{"compound": "monoclinic ZrO2", "space_group": "P2_1/c", "system": "lanthanum–germanium complex (La_Zr–Ge_Zr), most stable geometry for each charge state", "method": "hybrid DFT (HSE06)", "remark": "the pair may not be bound; not checked against measurements", "formation energy change ΔE_form at the VBM for defect charge -3 and a -1.5% hydrostatic change in cell volume [meV]": 512, "formation energy change ΔE_form at the VBM for defect charge -3 and a +1.5% hydrostatic change in cell volume [meV]": -489, "formation energy at -2% (001) biaxial strain relative to the unstrained crystal, charge state -3, Fermi level at the valence band maximum [meV]": 748, "formation energy at +2% (001) biaxial strain relative to the unstrained crystal, charge state -3, Fermi level at the valence band maximum [meV]": -740, "formation energy relative to the unstrained crystal at -1% strain under [100] uniaxial stress, charge -3, Fermi energy at the valence band edge [meV]": 247, "formation energy relative to the unstrained crystal at +1% strain under [100] uniaxial stress, charge -3, Fermi energy at the valence band edge [meV]": -253}
{"compound": "amorphous In-Ga oxide (In:Ga = 1:1)", "system": "Ga atom (bonded to 5 O; 2.66 Å from the defect) at an O vacancy with one H 3.0 Å away (charge +1; as H on metal; the missing O was bonded to 2 In and 2 Ga; the metals nearest to the vacant site are In at 2.2 Å, Ga at 2.4 Å, Ga at 2.4 Å, In at 2.8 Å and Ga at 3.4 Å)", "method": "HSE06 on r2SCAN geometries", "remark": "such values missed their lab check; a learned potential made the glass; the sign means little, as η is near 1", "⁷¹Ga quadrupolar coupling constant C_Q [MHz]": 14.0}
{"compound": "SiH3Cl* → SiH3* + Cl* step on Si-terminated NbSi2(10-12) at a CH3O precoverage of 7.8 nm⁻²", "system": "slab area 1.53 × 10⁻¹⁴ cm² per cell", "method": "rev-vdW-DF2", "remark": "not checked against measurements; the surface itself rearranges; an adsorbed state may be short-lived; it may split as it lands; the layer rearranges into a higher form than its reference, and a lower one may exist", "reaction energy E_rxn, non-interacting separate adsorbates [eV]": 0.37}
{"compound": "amorphous Sc2O3", "system": "one Kr atom, at one cell's bottleneck, in a ring of 5 Sc and 5 O atoms, centred 1.16 Å from the nearest atom of the undisturbed glass, closest contact Kr to O 2.52 Å, at the transition state", "method": "r2SCAN+rVV10", "remark": "a learned potential made the glass; bonds of the glass change; a lower path may be missing", "QTAIM charge of Kr [e]": -0.02, "largest atomic displacement u_max (glass atoms only) [Å]": 1.59, "ΔE_strain of the amorphous host [eV]": 3.17, "residual network strain energy once the penetrant is removed [eV]": 0.08}
{"compound": "In-Ga-Zn oxide (amorphous, 5:1:6 metal atomic ratio)", "system": "In atom (bonded to 5 O; 3.03 Å from the defect) at interstitial H (charge +1; as a hydroxyl; nearest metals In at 2.6 Å, In at 2.6 Å, Zn at 2.7 Å, Zn at 2.7 Å and In at 3.0 Å)", "method": "DFT (r2SCAN)", "remark": "not checked against measurements; a learned potential made the glass; without the cell's charged background, about 0.2 eV higher per unit of positive charge; with the core hole its sign may differ", "In 1s BE shift (initial state only) vs. mean In BE of the defect-free film [eV]": 0.47, "initial-state In 1s core-level shift (CLS) from the same atom's binding energy in the pristine structure [eV]": -0.15}
{"compound": "an Al vacancy near the interface of pseudomorphic Al0.5Ga0.5N on GaN(0001)", "system": "1.0 Å into the Al0.5Ga0.5N from interface 2, the N face, (000-1), of GaN against Al0.5Ga0.5N, at a site bonded to 4 N", "method": "HISS", "remark": "one site in one model; the defect moves or rebonds away from this site; not converged with the cell's size; the same calculation in HSE06 missed its lab check", "defect transition level (+4/+3) above EV of GaN [eV]": 0.39, "defect transition level (+3/0) above EV of GaN [eV]": 1.00}
{"compound": "reaction Hf(CH3)2(Cp)* → Hf(CH3)2* + (Cp)* on Si-terminated HfSi(210) (axes b < c < a)", "method": "rev-vdW-DF2", "remark": "this method missed its lab check; DFT didn't follow the whole path", "activation energy (Ea) relative to the adsorbed reactant state [eV]": 1.41}
{"compound": "B3-type Al0.75Sc0.25N with cation-site occupancies of 8.33% Ca and 8.33% Ti", "system": "cell and ions relaxed to zero stress, single Al28Sc12Ti4Ca4N48 SQS cell", "method": "r2SCAN+rVV10", "average volume per cation [Å³]": 23.99}
{"compound": "gas-phase formation of W(SiH3)(CH3)5 and SiH3CH3 from W(CH3)6 and Si2H6 by silylation", "method": "ωB97M-V//ωB97X-D3(BJ)", "Eckart tunneling coefficient of the highest-lying transition state at 100 °C": 1, "Eckart tunneling coefficient of the highest-lying transition state at 200 °C": 1, "Eckart tunneling coefficient of the highest-lying transition state at 300 °C": 1, "Eckart tunneling coefficient of the highest-lying transition state at 400 °C": 1}
{"compound": "tetragonal P42/nmc ZrO2 with Gd substituting 12.5% of the cation sites and charge-compensating vacancies on 3.12% of the O sites", "system": "polar-phase (111) in-plane lattice, ε∥ = 0%, this phase in its lowest-energy epitaxial orientation, single quasirandom Zr28Gd4O62 supercell", "method": "DFT (PBEsol)", "remark": "the same calculation in r2SCAN+rVV10 missed its lab check; a more distorted form of the stress-free polar phase is lower; the tetragonal cell is distorted, and is tetragonal only on average", "energy relative to the polar orthorhombic Pca2_1 film [meV per formula unit]": -46.1}
{"compound": "Pb segregated at the Σ5 (310)[001] symmetric tilt grain boundary in bcc Mo", "system": "solute on the roomiest Mo site, 0.78 nm² of boundary per solute atom", "method": "DFT (r2SCAN)", "remark": "this method missed its lab check", "segregation energy from substitutional solution in bulk molybdenum (negative when the solute is bound) [eV]": -1.07}
{"compound": "interfacial As dangling bond (two Ga and one As back-bond) in Al2O3 on As-terminated GaAs(001)", "system": "1.2 Å into the GaAs from interface 1, the upper As-terminated (001) face of GaAs against Al2O3, total charge -1, reaction: As-H + H in a bond of the channel → bare As + H2", "method": "HISS + transition-state theory with a kT/h prefactor", "remark": "one path at one site in one model; the bonds that change differ from those named; more than one step, with one saddle converged; not checked against measurements", "log10 of the ZPE-corrected forward rate constant in s⁻¹ at 125 °C": -5.7, "log10 of the ZPE-corrected forward rate constant in s⁻¹ at 400 °C": 2.1, "decadic logarithm of the ZPVE-corrected rate constant of the reverse reaction in s⁻¹ at 125 °C": -2.9, "decadic logarithm of the ZPVE-corrected rate constant of the reverse reaction in s⁻¹ at 400 °C": 3.8}
{"compound": "acac-release step SiH3OC(CH3)(CHC(CH3)(O))* ⟶ acac* + SiH3* at the Pt(111) surface", "system": "acac: acetylacetonate", "method": "harmonic transition-state theory on rev-vdW-DF2", "remark": "this method missed its lab check on barriers; the path may rise further; it probably has a faster way to split; only an estimate, as no saddle converged; further bonds break past the saddle", "log10 of the reverse rate coefficient in s⁻¹ per surface site at 300 °C, for unit coverages of the reacting species": 8.9, "log10 γ at 300 °C, γ = reaction probability per gas-surface collision": 0.0}
{"compound": "the reaction Ru(acac)3* → Ru(acac)2* + acac* on Ru(0001) precovered with 5.0 CH3 per nm²", "system": "1.59 nm² cell, acac: acetylacetonate", "method": "harmonic transition-state theory on rev-vdW-DF2", "remark": "this method missed its lab check on clean surfaces' barriers; the barrier may be too high, as the path starts above the reactants' lowest state; a lower path may have been missed; may be too fast, as any rise to the separated fragments isn't counted", "log10 of the forward rate coefficient in s⁻¹ at 200 °C": -6.5, "log10 of the forward rate coefficient in s⁻¹ at 300 °C": -2.7, "log10 of the forward rate coefficient in s⁻¹ at 400 °C": 0.0, "common logarithm of the reaction probability per surface collision from the gas phase at 300 °C, layer blocking not included": -16.3}
{"compound": "2H-WSe2", "space_group": "P6_3/mmc", "system": "rhenium–phosphorus complex (Re_W–P_Se), 2H phase, experimental lattice parameters, 0 charge state, Cs symmetry", "method": "hybrid DFT (HSE06)", "d(P–Re) at the defect [Å]": 2.422}
{"compound": "AlH3(N(CH3)3) adsorbed on Rh(111) precovered with 1.9 acac per nm²", "system": "1.57 nm² cell, acac: acetylacetonate", "method": "RPBE//rev-vdW-DF2", "remark": "the same calculation in rev-vdW-DF2 missed its lab check on clean surfaces; it may split as it lands; the clean surface's cell may differ in width", "coverage-induced change in adsorption energy from the clean surface (positive if weaker) [eV]": 0.78}